First-principles data

Task: estimate the rev-vdW-DF2//r2SCAN+rVV10 result for the reaction MoCl5 → MoCl4* + Cl* at a full inhibitor layer of butylphosphonic acid (bound by BuPO3H2 → PC4H10O3* + ½ H2; 5.2 per nm²) on distorted bare cubic TaN(100) surface (lateral cell area: 1.54 nm²) (remark: not checked against measurements; a structure isn't fully relaxed; from a constrained structure, not a true saddle; the ideal slab's distortion is peculiar to this cell).
Answer: E_TS relative to the separated reactants 4.25 eV and change in transition-state energy due to the inhibitor (inhibited − uninhibited, most favorable site on each) 10.84 eV